* AgV2S4 [C2/m]: DFT (r2SCAN) (remark: the magnetic order is undecided) net magnetic moment 0.4 μB/atom
* Bi2NiO6 [P42/mnm]: r²SCAN+U net magnetic moment 0.0 μB/atom
* lead hydroxyiodide (Pb(OH)I) [C2/m]: DFT (r2SCAN) net magnetic moment 0.0 μB/atom
* BaRu2O5F2 [C2]: hybrid DFT (HSE06) net magnetic moment 0.0 μB/atom